Formula; Space group; Method; Remark; Result
CaZn2TeO6; R3; r2SCAN meta-GGA; signs depend on the cell's orientation; "ions' part of the Pockels coefficient (r33) 2.48 pm/V; ions' part of the Pockels coefficient (r13) 1.48 pm/V; ions' part of the Pockels coefficient (r51) 0.67 pm/V; ions' part of the Pockels coefficient (r11) -0.35 pm/V; ions' part of the Pockels coefficient (r22) -0.36 pm/V; ions' part of the Pockels coefficient (r41) -0.24 pm/V"
HgZnS2; P-4m2; r2SCAN meta-GGA; signs depend on the cell's orientation; "ions' part of the Pockels coefficient (r51) 8.11 pm/V; ions' part of the Pockels coefficient (r13) 1.58 pm/V"
Cu2B2Se3S; C2; r2SCAN meta-GGA; signs depend on the cell's orientation; "ions' part of the Pockels coefficient (r63) -0.18 pm/V; ions' part of the Pockels coefficient (r12) 0.16 pm/V; ions' part of the Pockels coefficient (r61) 0.10 pm/V; ions' part of the Pockels coefficient (r52) 0.02 pm/V; ions' part of the Pockels coefficient (r32) 0.17 pm/V; ions' part of the Pockels coefficient (r43) 0.20 pm/V"
Ba2MoO5; Pna2_1; r2SCAN meta-GGA; signs depend on the cell's orientation; "ions' part of the Pockels coefficient (r33) 8.12 pm/V; ions' part of the Pockels coefficient (r13) 3.17 pm/V; ions' part of the Pockels coefficient (r23) 2.40 pm/V; ions' part of the Pockels coefficient (r42) 0.54 pm/V; ions' part of the Pockels coefficient (r51) 0.62 pm/V"
CaAu2GeS4; I222; r2SCAN and r2SCAN+rVV10; signs depend on the cell's orientation; "ions' part of the Pockels coefficient (r41) 1.06 pm/V; ions' part of the Pockels coefficient (r52) 0.15 pm/V; ions' part of the Pockels coefficient (r63) -1.81 pm/V"
SrAs2O4; C2; r2SCAN and r2SCAN+rVV10; signs depend on the cell's orientation; "ions' part of the Pockels coefficient (r22) -3.99 pm/V; ions' part of the Pockels coefficient (r32) 1.34 pm/V; ions' part of the Pockels coefficient (r12) 0.67 pm/V; ions' part of the Pockels coefficient (r61) 0.10 pm/V; ions' part of the Pockels coefficient (r52) -0.26 pm/V; ions' part of the Pockels coefficient (r43) 0.20 pm/V"
BaTiGe3O9; P-6c2; r2SCAN meta-GGA; signs depend on the cell's orientation; ions' part of the Pockels coefficient (r22) -1.30 pm/V
LaAg5F8; I-4m2; r2SCAN meta-GGA; signs depend on the cell's orientation; "ions' part of the Pockels coefficient (r13) -0.02 pm/V; ions' part of the Pockels coefficient (r51) -0.21 pm/V"
hexagonal lanthanum orthophosphate; -; r2SCAN meta-GGA; signs depend on the cell's orientation; ions' part of the Pockels coefficient (r41) 0.09 pm/V
YBi3V4O16; C222; r2SCAN meta-GGA; signs depend on the cell's orientation; "ions' part of the Pockels coefficient (r41) -2.35 pm/V; ions' part of the Pockels coefficient (r63) -0.61 pm/V; ions' part of the Pockels coefficient (r52) -0.39 pm/V"
La3Y5O12; P1; r2SCAN meta-GGA; signs depend on the cell's orientation; "ions' part of the Pockels coefficient (r11) 0.31 pm/V; ions' part of the Pockels coefficient (r43) -0.20 pm/V; ions' part of the Pockels coefficient (r22) 0.21 pm/V; ions' part of the Pockels coefficient (r32) -0.10 pm/V; ions' part of the Pockels coefficient (r13) 0.17 pm/V; ions' part of the Pockels coefficient (r53) -0.11 pm/V"
Ba2YAlS5; Cmc2_1; r2SCAN and r2SCAN+rVV10; signs depend on the cell's orientation; "ions' part of the Pockels coefficient (r23) -1.09 pm/V; ions' part of the Pockels coefficient (r42) -0.59 pm/V; ions' part of the Pockels coefficient (r33) -0.41 pm/V; ions' part of the Pockels coefficient (r13) 0.09 pm/V; ions' part of the Pockels coefficient (r51) -0.04 pm/V"
Nd3TaO7; C222_1; r2SCAN meta-GGA; signs depend on the cell's orientation; "ions' part of the Pockels coefficient (r41) 0.55 pm/V; ions' part of the Pockels coefficient (r63) -0.25 pm/V; ions' part of the Pockels coefficient (r52) 0.08 pm/V"
Na2PtSe2; Cmc2_1; r2SCAN meta-GGA; signs depend on the cell's orientation; "ions' part of the Pockels coefficient (r51) -0.54 pm/V; ions' part of the Pockels coefficient (r33) 3.43 pm/V; ions' part of the Pockels coefficient (r13) 0.25 pm/V; ions' part of the Pockels coefficient (r23) -1.50 pm/V; ions' part of the Pockels coefficient (r42) 0.07 pm/V"
MgSiAsP; I2_12_12_1; r2SCAN meta-GGA; signs depend on the cell's orientation; "ions' part of the Pockels coefficient (r63) -0.40 pm/V; ions' part of the Pockels coefficient (r41) -0.31 pm/V; ions' part of the Pockels coefficient (r52) -0.38 pm/V"
Ca2ScGaS5; Cmc2_1; r2SCAN meta-GGA; signs depend on the cell's orientation; "ions' part of the Pockels coefficient (r42) -0.67 pm/V; ions' part of the Pockels coefficient (r13) 0.43 pm/V; ions' part of the Pockels coefficient (r51) 0.17 pm/V; ions' part of the Pockels coefficient (r23) 0.20 pm/V; ions' part of the Pockels coefficient (r33) 0.16 pm/V"